According to r²SCAN+rVV10, Cu2HgSiSe2S2 (space group C2) has a volume of 20.5 A^3/atom.
At the r²SCAN+U+rVV10 level, CaMg14FeO16 (space group Pmmm) shows a volume of 9.6 A^3/atom.
According to HSE06, olivine-type Mg2SiS4 has a volume of 20.0 A^3/atom.
According to r²SCAN+rVV10, YPd3S4 (yttrium palladium sulfide) (space group Pm-3n) has a volume of 18.4 A^3/atom.
According to r²SCAN+rVV10, Mg(BF4)F (space group C2/c) has a volume of 11.2 A^3/atom.
At the r²SCAN+rVV10 level, PtICl (space group P-1) shows a volume of 28.6 A^3/atom.
According to r²SCAN, Ge3N4 (space group P31c) has a volume of 12.4 A^3/atom.
According to r²SCAN, LiY16Si31 (space group Fmm2) has a volume of 19.1 A^3/atom.
At the r²SCAN level, LiNiSb (space group F-43m) shows a volume of 16.9 A^3/atom.
According to r²SCAN, Sc2Co3Si5 (scandium cobalt silicide) (space group C2/c) has a volume of 13.5 A^3/atom.
At the r²SCAN+rVV10 level, LaIn3I6 (lanthanum indium iodide) (space group P2_1/c) shows a volume of 42.4 A^3/atom.
According to r²SCAN, Ag8MnGa7O16 (space group C2/m) has a volume of 12.0 A^3/atom.